formula & symmetry & case & theory & result \\
\hline
Co$_{3}$Mn & P4/mmm & -2% biaxial strain in the (001) plane & MEAM (force field) & E(ε) − E(0) 1.388 meV per atom; mean biaxial stress (tension positive) -0.638 GPa \\
InScY$_{2}$N$_{4}$ & Pmmm & +2.25% shear strain between [100] and [010] & LDA & hole conductivity effective mass (directional harmonic mean) 0.368 m₀; E(ε) − E(0) 2.700 meV per atom; shearing stress 2.988 GPa \\